Calculated properties

[r2SCAN+rVV10] HoTmGeBr2 (space group P3m1): layer thickness between outermost nuclei = 6.60 Å, layer strain when freed = 0.0 %, layer spacing in the crystal = 9.73 Å, shortest contact between layers = 3.92 Å
[HSE] diamond-cubic Ge (space group Fd-3m), boron–antimony defect pair (BGe–SbGe) (remark: shallow levels aren't counted): only stable charge = 0 e
[r²SCAN] Mo₀.₇₆₂V₀.₂₃₈Si₂ (space group P6₂22), chemically disordered alloy: mean nearest neighbour distances (Mo–Si) = 2.61 Å, mean nearest neighbour distances (V–Si) = 2.58 Å
[r²SCAN] Mg₆GaGe₂ (space group Immm), (013) facet, outermost layer 3 Mg, subsurface GaGe₂: surface energy = 0.69 J/m²